DFT results

We ran r2SCAN meta-GGA on tetragonal VMoPd [No. 129] and found that its density of states within about 0.2 eV of the Fermi energy is 0.868 states/eV per atom.
We ran AM05 on cubic W₆PtAl [No. 200] and found that its density of states within about 0.2 eV of the Fermi energy is 0.413 states/eV per atom.
We ran r2SCAN meta-GGA on SrAuZn2Ga [I4mm] and found that its density of states within about 0.2 eV of the Fermi energy is 0.458 states/eV per atom, its Drude plasma energy ħω_p averaged over directions is 5.500 eV, its Drude ħω_p (ab-plane component) is 5.479 eV, its Drude plasma frequency for light polarized along c is 5.542 eV, its mean ρ_0 × λ over crystal directions is 12.96 10⁻¹⁶ Ω m² and its (ρλ)_ab is 11.87 10⁻¹⁶ Ω m².
We ran TPSS on cubic BaMoO₃ ((001) biaxial strain, ε = +3.6%) and found that its density of states within about 0.2 eV of the Fermi energy is 0.437 states/eV per atom, its energy difference ΔE with respect to the unstrained lattice is 33.36 meV per atom and its average in-plane stress (tensile positive) is 10.99 GPa.
We ran revTPSS on monoclinic Ta₂WCN₂ [No. 8] and found that its density of states within about 0.2 eV of the Fermi energy is 0.069 states/eV per atom.
When orthorhombic W₃NbC₄ [No. 35] is calculated with DFT (PBEsol), the density of states within about 0.2 eV of the Fermi energy is 0.370 states/eV per atom, the G_VRH is 241.3 GPa, the Young's modulus (Voigt–Reuss–Hill average) is 595.9 GPa, the Poisson's ratio (Hill) is 0.235, the longitudinal wave velocity of the polycrystalline aggregate is 7.139 km/s and the isotropic aggregate V_S is 4.203 km/s.
We ran WC on rhombohedral TaW₂B₆ [No. 166] (-1.5% strain along the [112̄0] axis, no transverse cell relaxation) and found that its density of states within about 0.2 eV of the Fermi energy is 0.301 states/eV per atom.
We ran HSE06 hybrid DFT on rhombohedral titanium tin carbide [No. 160] and found that its density of states within about 0.2 eV of the Fermi energy is 0.300 states/eV per atom and its mean Fermi speed is 6.599 10⁵ m/s.